hydroxylated m-HfO2(-111) with terminal and bridging OH coverages of 2.3 and 2.3 nm⁻², surface O atom (bonded to 3 Hf, and to Al of the adsorbate; 1.3 Å below the adsorbate-free surface's top heavy atom) beside intact adsorbed AlMe2(OiPr), at a coverage of 0.76/nm²
functional: r²SCAN on r²SCAN+rVV10 geometries
net Bader charge of the oxygen atom in the ground state: -1.43 e
Bader charge on core-ionised O, counting the hole's positive charge: -0.87 e

low quartz (SiO2), Y-for-Si substitution (Y_Si), defect charge of -1
functional: r2SCAN meta-GGA
net atomic charge from Bader analysis for one O atom 3.9 Å from the center of the defect: -1.61 e

bare (0001) surface of α-Al2O3, surface O atom (bonded to 3 Al, and to Zr of the adsorbate; level with the adsorbate-free surface's top heavy atom; one of 3 alike) beside intact adsorbed Zr(NEtMe)4, at a coverage of 0.73/nm²
functional: r²SCAN on r²SCAN+rVV10 geometries
net Bader charge of the oxygen atom in the ground state: -1.62 e
Bader charge on core-ionised O, counting the hole's positive charge: -0.94 e
spread of the O 1s initial-state shifts across like atoms (highest minus lowest): 0.06 eV

HfZrO4 [Pc], vacancy of Zr next to interstitial H, polar orthorhombic phase, Hf and Zr in alternate (001) planes, charge -1
functional: r2SCAN meta-GGA
average Bader charge of 2 O atoms 3.0 Å from the defect center: -1.27 e
net atomic charge from Bader analysis for one Hf atom 3.0 Å from the center of the defect: 2.65 e
net atomic charge from Bader analysis for one Hf atom 3.1 Å from the center of the defect: 2.65 e
net atomic charge from Bader analysis for one Hf atom 3.2 Å from the center of the defect: 2.66 e
net atomic charge from Bader analysis for one Hf atom 3.5 Å from the center of the defect: 2.65 e
average Bader charge of 2 Zr atoms 3.7 Å from the defect center: 2.65 e

zincite (ZnO), complex formed by a Zn self-interstitial and a S-for-O substitution (Zn_i–S_O), defect charge of +2
functional: r2SCAN meta-GGA
net atomic charge from Bader analysis for one O atom 3.2 Å from the center of the defect: -1.28 e
net atomic charge from Bader analysis for one Zn atom 3.2 Å from the center of the defect: 1.22 e
average Bader charge of 2 Zn atoms 3.7 Å from the defect center: 1.26 e
net atomic charge from Bader analysis for one O atom 3.9 Å from the center of the defect: -1.27 e

CuAl2 [I4/mcm], V_Al–O complex, O at a site neighboring 3 Al
functional: r2SCAN meta-GGA
Bader charge on O: -1.74 e
O Bader volume: 14.4 Å^3

adsorbate-free Rh (111) facet, O atom (bonded to C, and to 2 Rh of the surface) of intact adsorbed HCHO, at a coverage of 1.01/nm²
functional: r²SCAN on r²SCAN+rVV10 geometries
net Bader charge of the oxygen atom in the ground state: -0.98 e
Bader charge on core-ionised O, counting the hole's positive charge: -0.69 e
Bader electrons gained by the adsorbate upon core-hole creation (overestimates the charge transfer): 0.77

TiO2 [P42/mnm], rutile phase
functional: r2SCAN meta-GGA
Bader charge of O (on the site beside 3 Ti): -1.18 e
Bader charge of Ti (on the site beside 6 O): 2.37 e

bare β-Si3N4(0001), O atom (in O2; bonded to O, and to Si of the surface) of reacted O3 (split into O (on Si) and O2 (on N and Si)), coverage 0.67 per nm²
functional: r²SCAN on r²SCAN+rVV10 geometries
remark: the surface is metastable, as it has a lower form; other products may be lower; less sure, as electrons probably drifted into a level that the hole pulls down
Bader charge on core-ionised O, counting the hole's positive charge: -0.60 e
Bader electrons gained by the adsorbate upon core-hole creation (overestimates the charge transfer): 0.71

4H-SiC [P63mc], complex formed by an O interstitial and an Al-for-Si substitution (O_i–Al_Si), 4H polytype, charge -1, on the Si site with 4 C at 1.88 to 1.89 Å, atom: O with 1 C at 1.42 Å, 1 Si at 1.60 Å and 1 Al at 2.20 Å, part of the defect
functional: r2SCAN meta-GGA
net Bader charge on O in the ground state: -1.48 e

monoclinic ZrO2, N-for-O substitution (N_O), charge state -1, at the O site coordinated by 4 Zr at 2.15–2.27 Å
functional: r2SCAN meta-GGA
net atomic charge from Bader analysis for one O atom 3.3 Å from the center of the defect: -1.30 e
net atomic charge from Bader analysis for one O atom 3.6 Å from the center of the defect: -1.31 e
net atomic charge from Bader analysis for one O atom 3.7 Å from the center of the defect: -1.36 e
net atomic charge from Bader analysis for one O atom 4.0 Å from the center of the defect: -1.30 e
net atomic charge from Bader analysis for one O atom 4.3 Å from the center of the defect: -1.31 e
net atomic charge from Bader analysis for one Zr atom 4.5 Å from the center of the defect: 2.65 e

bare CoSi2(111), ending in a Si-Co-Si trilayer, O atom (bonded to H and C) of intact adsorbed HCOOH, coverage 0.91 per nm²
functional: r²SCAN on r²SCAN+rVV10 geometries
remark: at best metastable, as a reacted form is lower
net Bader charge of the oxygen atom in the ground state: -1.21 e
Bader charge on core-ionised O, counting the hole's positive charge: -0.77 e
Bader electrons gained by the adsorbate upon core-hole creation (overestimates the charge transfer): 0.83